First-principles data

| Formula | System | Functional | Remark | Result |
|---|---|---|---|---|
| isolated GeO2(100) slab of 12 cation planes built from the α-PbO2-like Pbcn phase | Miller indices referred to a 4.3 × 5.3 × 4.8 Å cell, clean surface | one-shot HSE06 on r²SCAN+rVV10 orbitals and geometries | not checked against measurements; the k-mesh can miss a band edge | electron affinity measured from the bulk EC to the mean of the two surface vacuum levels 6.15 eV |
| isolated TiO2(001) slab of 2 cation planes built from the α-PbO2-like Pbcn phase | Miller indices referred to a 4.5 × 5.5 × 4.9 Å cell, clean surface | one-shot HSE06 on r²SCAN+rVV10 orbitals and geometries | not checked against measurements; the film left that phase as it relaxed, and what it became depends on the search; one-shot gaps come out too wide in this compound; the k-mesh can miss a band edge | Eea averaged over the two sides 4.40 eV; calculated electronic band gap (counting any surface states) 5.3 eV |
| free-standing ZrO2 slab (parent phase: polar orthorhombic Pca21, orientation: (101), cation layers: 8) | biaxially strained by +1.5%, bare surfaces, polar axis [001] | one-shot HSE06 on r²SCAN+rVV10 orbitals and geometries | not checked against measurements; it may have no barrier to the lower form; only metastable; the k-mesh can miss a band edge | electron affinity χ of the positively poled surface, referenced to the bulk conduction band minimum 1.23 eV |
| P-3m1 hexagonal La2O3 (11-20) film, free-standing, 9 cation layers | Miller indices referred to a 3.9 × 3.9 × 6.1 Å cell, clean surface | HSE06 on r²SCAN+rVV10 geometries | not checked against measurements; the k-mesh can miss a band edge | electron affinity measured from the bulk EC to the mean of the two surface vacuum levels -0.41 eV |
| a free-standing (111) film of 10 cation layers cut from polar orthorhombic (Pca21) HfO2 | polar axis c, with 1 × (OH⁻ added on the positive face and H⁺ added on the negative face) per 45 Å² cell | r²SCAN+rVV10 | not checked against measurements; sensitive to the arrangement of H; the k-mesh can miss a band edge | electron affinity χ of the positively poled surface, referenced to the bulk conduction band minimum 2.22 eV; χ (bulk CBM, P⁻ surface) 1.37 eV |
| freestanding (-111)-oriented monoclinic Hf0.5Zr0.5O2 (P21/c) thin film with a thickness of 3 cation layers | layer-by-layer Hf/Zr alternation, 4 O per surface exchanged for F (2 F per O) in a 44 Å² cell | r²SCAN+rVV10 | not checked against measurements; the k-mesh can miss a band edge | electron affinity (EA) from the bulk conduction band minimum, higher-vacuum-level face 5.32 eV; bulk-referenced electron affinity (lower-vacuum-level side) 5.28 eV |